First-principles data

Within r²SCAN+rVV10, TlSrBr₃ in P2₁/m is found to have an effective mass of holes in the a direction of 1.0 mₑ and a hole effective mass along the b axis of 2.2 mₑ.

Li₂TcF₇ in C2/c was studied in r²SCAN, where its mh* along c equals 14 mₑ.

Sr₂ScMoO₆ in C2/m was studied in r²SCAN+U, where its hole effective mass along the b axis equals 3.3 mₑ and its valence-band hole effective mass at an angle of 2° to c equals 5.0 mₑ.

Within r²SCAN+U, Ca2LaFe3O8 in Pmc21 is found to have a mh* along c of 0.53 mₑ and a hole effective mass along the b axis of 0.79 mₑ.